First-principles data

Calculations on the band of the antisymmetric C-H stretch of CH3 bonded to N (the higher in wavenumber of 2 such; one mode per cell) at the reacting site after the step (O)2Hf(NEtMe)2* + H2O → (O)2Hf(NEtMe)(OH)* + HNEtMe (earlier: Hf(NEtMe)4 binds at O-H and loses NEtMe as HNEtMe, then the grafted group loses NEtMe as HNEtMe to another O-H) on amorphous SiO2 with a surface OH density of 4.1 nm⁻² (slab model with a cell area of 1.5 nm²) with PBEsol (remark: not checked against measurements; one small patch, and a learned potential made the glass; the product may have lower forms; rough, from few k-points) yield an infrared intensity per cell, sum of the two in-plane polarizations of 17 km/mol.